DFT results

r2SCAN+rVV10 run on Cs2AgVTe4 (Fddd) finished: rigidity modulus = 4 GPa, E = 12 GPa
DFT-r2SCAN run on intermetallic Ni4Cu4Al (No. 139) finished: rigidity modulus = 70 GPa, E = 188 GPa